DFT results

compound  space group  functional  result
MgCd3Se4  Pmn21  the study of doping limits (r2SCAN+rVV10, against HSE06's band edges)  p-type doping limit above the valence-band top -0.06 eV; n-type doping limit below the conduction-band bottom -0.58 eV
monoclinic Ba2O(SO4)  C2/m  the study of doping limits (r2SCAN, against HSE06's band edges)  p-type doping limit above the valence-band top 0.99 eV